Within HISS+SOC, Na2Li4PSb [Pmm2, No. 25] is found to have a bulk modulus of 25 GPa.
Mo2Nb2CN3 [Pmm2, No. 25] was studied in PET-OMat-S (machine-learned potential), where its bulk modulus equals 333 GPa.
Within PBEsol, Sc4Fe3Ru [Im-3m] is found to have a bulk modulus of 116 GPa.
Within PBEsol, Hf2TaVC4 [Cmmm] is found to have a bulk modulus of 278 GPa.
Ba2Ni3Ga [Pmm2, No. 25] was studied in PBEsol, where its bulk modulus equals 57 GPa.
Within r2SCAN, Sr2AlNbO6 [I4/m, No. 87] (remark: doubtful) is found to have a bulk modulus of 185 GPa.
GaAl2As3 [Immm] was studied in LDA, where its bulk modulus equals 88 GPa.
Within SevenNet-0 (machine-learned potential), LiNb3O8 [Cm, No. 8] is found to have a bulk modulus of 99 GPa.
Within HSE06, Pd3In2Ge [P6/mmm] is found to have a bulk modulus of 111 GPa.
Ag2CdSnSe2S2 [Pm, No. 6] was studied in PBEsol, where its bulk modulus equals 54 GPa.
MgSc3Ir2 [P4/mmm, No. 123] was studied in PBEsol, where its bulk modulus equals 84 GPa.
Rb3KSe2 [P-4m2] was studied in PBEsol, where its bulk modulus equals 16 GPa.
CdGePSb [I212121] was studied in PBEsol, where its bulk modulus equals 57 GPa.
CaMg2As2 [P-3m1, No. 164] was studied in PBEsol, where its bulk modulus equals 53 GPa.
Within MACE-MPA-0 (machine-learned potential), Sr4SbAs [Cmcm] is found to have a bulk modulus of 27 GPa.
Within PBEsol, TaIrGe [F-43m] is found to have a bulk modulus of 217 GPa.